{"formula": "MgGa2GeN4", "sg": "I-42m, no. 121", "case": "holes", "xc": "r2SCAN with spin–orbit coupling", "Seebeck coefficient α for a doping density of 1e+18/cm³ at 600 K [μV K⁻¹]": 756, "Seebeck coefficient α for a doping density of 1e+19/cm³ at 600 K [μV K⁻¹]": 558, "Seebeck coefficient α for a doping density of 1e+20/cm³ at 600 K [μV K⁻¹]": 362, "Seebeck coefficient α for a doping density of 1e+21/cm³ at 600 K [μV K⁻¹]": 180}